MACE-MPA-0 (machine-learned potential) predicts that CoCuAl intermetallic (space group F-43m) (+1% isotropic strain within the (111) plane) has a strain energy of 0.540 meV atom⁻¹ and a ⟨σ_∥⟩ (tension positive) of 0.647 GPa.
rev-vdW-DF2 predicts that PbSnO2 (lead tin oxide) (space group P4mm) (+1.2% isotropic strain within the (001) plane) has a strain energy of 2.117 meV atom⁻¹ and a ⟨σ_∥⟩ (tension positive) of 1.573 GPa.
SevenNet-0 (machine-learned potential) gives Si3CGe2 (space group P3m1) (-1.5% isotropic strain within the (0001) plane) a strain energy of 3.050 meV atom⁻¹ and a ⟨σ_∥⟩ (tension positive) of -1.860 GPa.
PET-MAD-S 1.6 (machine-learned potential) predicts that SnSiGe2 (space group P-4m2) (-3% uniaxial strain along [100]) has a strain energy of 6.888 meV atom⁻¹ and a uniaxial stress (+ tensile, − compressive) of -2.948 GPa.
DFT (PBEsol) predicts that Ba2ZrTiO6 (space group Fm-3m) (+0.8% biaxial strain in the (110) plane) has a strain energy of 1.612 meV atom⁻¹ and a ⟨σ_∥⟩ (tension positive) of 2.656 GPa.
MACE-MPA-0 (machine-learned potential) predicts that Ge3Si3N8 (space group Pm) (-1.5% isotropic strain within the (001) plane) has a strain energy of 6.233 meV atom⁻¹ and a ⟨σ_∥⟩ (tension positive) of -5.841 GPa.
DFT (PBE) gives TiHfSi2O8 (space group Pm) ((001) in-plane biaxial strain of -3%, no out-of-plane cell relaxation) (remark: doubtful) a strain energy of 31.89 meV atom⁻¹.
SevenNet-0 (machine-learned potential) gives Zr12MnCoTe4 (space group P-62m) (+3% biaxial strain in the (0001) plane) a strain energy of 15.62 meV atom⁻¹ and a ⟨σ_∥⟩ (tension positive) of 3.797 GPa.
PET-OMat-S (machine-learned potential) gives Ag3Cu3Sn2 intermetallic (space group Amm2) (+2% isotropic strain within the (010) plane) a strain energy of 4.296 meV atom⁻¹ and a ⟨σ_∥⟩ (tension positive) of 2.001 GPa.
MACE-MPA-0 (machine-learned potential) gives η2-CuAl (+3% [001] uniaxial strain) a strain energy of 5.190 meV atom⁻¹ and a uniaxial stress (+ tensile, − compressive) of 3.833 GPa.
GFN1-xTB (tight binding) predicts that GeSi3C4 (space group P3m1) (-1% isotropic strain within the (0001) plane) has a strain energy of 3.441 meV atom⁻¹ and a ⟨σ_∥⟩ (tension positive) of -4.845 GPa.
SevenNet-0 (machine-learned potential) gives Li2SnF6 (lithium tin fluoride) (space group P-31m) (+0.5% [11-20] uniaxial strain) a strain energy of 0.065 meV atom⁻¹ and a uniaxial stress (+ tensile, − compressive) of 0.368 GPa.